Calculated properties

Task: estimate the GGA-PBEsol result for the band of the scissor of AsH2 bonded to Si (one mode per cell) at the reacting site after the step AsH3(g) → AsH2* + H* (at neighbouring atoms of two dimers in one row (bare Si and bare Ge)) on clean Si(001)-(2×1) surface (cell area 2.4 nm²) (remark: not checked against measurements; the product may have lower forms).
Answer: infrared intensity per cell for polarization perpendicular to the surface 0.1 km/mol

Task: estimate the harmonic transition-state theory on RPBE//rev-vdW-DF2 result for the reaction Co(cyclo[C(CHCH3)CHCHCHCH])(EtCp)* → Co(EtCp)* + cyclo[C(CHCH3)CHCHCHCH]* on Si-terminated CoSi2(111) (remark: the saddle is mainly another motion than the bond's breaking).
Answer: log10 of the forward rate coefficient in s⁻¹ at 200 °C -7.1, log10 of the forward rate coefficient in s⁻¹ at 300 °C -3.5, log10 of the forward rate coefficient in s⁻¹ at 400 °C -1.0 and 300 °C reverse rate constant per site at unit coverages, log10(k/s⁻¹) -11.3